First-principles data

the fifth transition state in the aqueous cleavage of the Zr-O bond of Zr(OH)3-OZr(OH)3 (a cluster model of ZrO2) by HF2⁻, 3 further explicit waters, etchant at 1 mol/L, a path on which the metal first binds the new group; at this point: Zr-O breaks | ωB97M-V/SMD//B3LYP-D4 | intrinsic atomic orbital charge on the central Zr: 1.80 e | intrinsic atomic orbital charge on the leaving O: -0.73 e